Q: What does HSE give for an undercoordinated Si atom with a dangling bond and bonds to one O and two Si near the dielectric-semiconductor interface in model 2 of the HfO₂/SiO₂/Si(001) stack (0.5 Å into the Si from interface 1, the upper (001) face of Si against SiO2, total charge +1, reaction: Si-H + H in a bond of the channel → bare Si + H2) (remark: one path at one site in one model; this method missed its lab check)?
A: The IS energy vs. isolated DB⁰ + H₂(g) + h⁺ at the Si VBM is -0.72 eV, the energy at the top of the reaction barrier, taking an isolated uncharged dangling bond plus free H₂ plus a hole at the silicon valence-band top as zero is 0.45 eV and the energy of the reaction end point, taking the isolated charge-neutral dangling bond plus H₂(g) plus a hole at the silicon VBM as zero is -0.31 eV.

Task: estimate the HSE result for a near-interface Si dangling bond backed by three Si, SiO₂ on Si(001) (0.7 Å into the Si from interface 2, total charge +1, reaction: Si-H + H in a bond of the channel → bare Si + H2) (remark: one path at one site in one model; an end point may not be fully relaxed; the reactants have a lower arrangement; this method missed its lab check).
Answer: IS energy vs. isolated DB⁰ + H₂(g) + h⁺ at the Si VBM -0.25 eV

Q: What does HISS give for a Si dangling bond (backed by three Si) near the interface of HfO2 on Si(001) (0.7 Å into the Si from interface 2, the lower (001) face of Si against HfO2, total charge +1, reaction: Si-H + H in a bond of the channel → bare Si + H2) (remark: one path at one site in one model; the same calculation in HSE06 missed its lab check)?
A: The IS energy vs. isolated DB⁰ + H₂(g) + h⁺ at the Si VBM is -0.69 eV, the energy at the top of the reaction barrier, taking an isolated uncharged dangling bond plus free H₂ plus a hole at the silicon valence-band top as zero is 0.36 eV and the energy of the reaction end point, taking the isolated charge-neutral dangling bond plus H₂(g) plus a hole at the silicon VBM as zero is -0.12 eV.